Calculated properties

Compound & Symmetry & System & Functional & Remark & Result \\
\hline
initially bare Si(111), with adatoms and rest atoms (2×2), after adsorbing 7.8 I per nm² & - & 1.53 nm² cell & HSE06//r2SCAN+rVV10 & a rebuilt layer, which a real surface needn't reach; r2SCAN+rVV10 missed its lab check on level shifts & vacuum-referenced VBM of the slab's upper half -5.51 eV; lowest unoccupied state in the upper half of the slab, referenced to the vacuum level -4.04 eV \\
cubic Y$_2$O$_3$ & Ia-3 & iron replacing yttrium (Fe$_{\mathrm{Y}}$), charge 0, spin 5/2, on the Y site with 6 O at a mean 2.28 Å, about S6 symmetry, nucleus: Y with 6 O at 2.24 to 2.34 Å, 3.97 Å from the atom with the most spin, mean of 6 alike & r2SCAN on HSE06 geometries & - & Voronoi atomic spin population ρ 0.004 electrons \\
Cu & Fm-3m & substitutional-interstitial Ag-B pair (Ag on the Cu site), periodic simulation cell of 108 sites & r2SCAN & not checked against measurements; the lone B has another site of nearly the same energy; only an order of magnitude, with no vibrational entropy & common logarithm of the equilibrium pair formation constant at 100 °C (pairs over the product of unbound solutes, each normalised per host atom, at infinite dilution) 2.4; common logarithm of the equilibrium pair formation constant at 400 °C (pairs over the product of unbound solutes, each normalised per host atom, at infinite dilution) 1.9 \\
amorphous In-Ga-Zn-O (In:Ga:Zn = 1:2:1) & - & O atom (of a hydroxyl; neighbours Ga at 1.84 Å (which has 4 O), Zn at 2.11 Å (5 O); H at 0.989 Å; 0.99 Å from the defect) at an O vacancy holding two H (charge +2; as one H on metal and a hydroxyl; the missing O was bonded to 2 Ga and 1 Zn; nearest metals Ga at 1.7 Å, Zn at 2.1 Å, Ga at 2.9 Å, Ga at 3.1 Å and Zn at 3.3 Å) & HSE06 on r2SCAN geometries & such values missed their lab check; a learned potential made the glass; includes a lasting rearrangement of the glass & C_Q(¹⁷O) 5.92 MHz; electric field gradient asymmetry parameter 0.74 \\
unmodified RuO$_2$ (110) surface & - & ordered monolayer of the amine C12H27N (R-NH2 → RNH2*, R = dodecyl), molecular coverage 3.4 nm⁻², 2 per periodic cell & rev-vdW-DF2 & this kind of calculation missed its lab check; r2SCAN+rVV10's magnetism here may be an artefact; such changes were mostly too negative; without spin, though the layer may be magnetic & overlayer-induced change in work function ΔW -1.91 eV \\
alpha-quartz SiO2 & P3221 & N on O's site next to S on O's site, charge 0, spin 1/2, about C1 symmetry, nucleus: Si with 2 O at 1.61 to 1.62 Å, 1 N at 1.68 Å and 1 S at 2.09 Å, 1.68 Å from the atom with the most spin & r2SCAN on HSE06 geometries & - & Voronoi atomic spin population ρ -0.006 electrons \\
Mo-for-Si substitution at the Si-terminated CoSi$_2$(111)/N-terminated TaN(0001) (WC-type) CSL interface & - & one solute per 0.86 nm² of interface, lattice-matched at 7:12 surface cells with a 10.9° twist, mismatch strain of -2.2% and -2.2% taken up by TaN & r2SCAN & not checked against measurements; an idealized interface, with no sites tried inside the TaN; a lower structure may exist; the clean interface may be only metastable & E$_{seg}$,min (from a substitutional site in bulk CoSi$_2$, negative if bound) -0.63 eV \\
monoclinic HfO$_2$ & P2$_1$/c & silver replacing hafnium (Ag$_{\mathrm{Hf}}$), charge 0, spin 1/2, about C1 symmetry, nucleus: O with 1 Ag at 1.97 Å and 2 Hf at 2.09 to 2.12 Å, 2.76 Å from the atom with the most spin & HSE06 & - & isotropic ¹⁷O HFCC -6.66 MHz; electron–nuclear dipolar coupling constant T for ¹⁷O (A∥ = A$_{iso}$ + 2T) -3.90 MHz; e²qQ/h for ¹⁷O -7.12 MHz; asymmetry parameter η 0.41; Voronoi atomic spin population ρ 0.021 electrons; s-orbital spin population in the atom's PAW sphere 0.001 electrons \\
gas-phase dissociation Co(vtms)(CO)(NO) → Co(vtms)(CO) + NO & - & vtms: vinyltrimethylsilane & B2GP-PLYP-D3(BJ)//ωB97X-D3(BJ) & not checked against measurements; spin-contaminated; an electronic state is unsure & bond cleavage energy at 0 K 2.02 eV \\
amorphous In-Ga-Zn-O (In:Ga:Zn = 2:1:1) & - & In atom (bonded to 5 O; 2.79 Å from the defect) at an O vacancy holding two H (charge +2; as one H on metal and a hydroxyl; the missing O was bonded to 1 In, 2 Ga and 1 Zn; nearest metals Ga at 1.7 Å, Zn at 2.0 Å, In at 2.2 Å, Ga at 2.9 Å and In at 3.8 Å) & r2SCAN & not checked against measurements; a learned potential made the glass; without the cell's charged background, about 0.2 eV higher per unit of positive charge; with the core hole its sign may differ & initial-state In 1s binding energy relative to the average for indium in the defect-free film 0.17 eV; ΔE$_B$(In 1s, initial state) with respect to the same site in the defect-free cell -0.05 eV \\
perovskite superlattice with BaTiO$_3$ and BaSnO$_3$ layered parallel to the (001) plane & - & 3 and 1 cation planes in turn, stress-free, space group Amm2, pseudocubic axes a ≤ b & PBEsol & the same calculation in r2SCAN+rVV10 missed its lab check; the cell is polar, so this may be a frozen ferroelectric's response & frequency of the soft mode polarized along a 159 cm^-1; soft-mode frequency along the b axis 159 cm^-1; soft-mode frequency ω$_s$ in the c direction 147 cm^-1; fractional soft-mode contribution to ε$_{ion}$ along a 0.15; Δε$_{soft}$/ε$_{ion}$ along b 0.15; ratio of the soft-mode dielectric strength to the ionic permittivity along c 0.25 \\
Ru & P6$_3$/mmc & pair of off-center substitutional Cl atoms on Ru sites, 96 sites, pair separation 3.22 Å, site-to-site distance 3.79 Å, zero shared host neighbours, each Cl 3-fold coordinated by Ru & r2SCAN & - & relaxation volume difference ΔΩ$_{rel}$ (pair minus sum of isolated defects) 0.2 Å3; maximum host-atom displacement 0.13 angstrom; Cl Bader charge -0.48 e; shortest chlorine-ruthenium distance 2.29 angstrom; off-center displacement of Cl 0.59 angstrom \\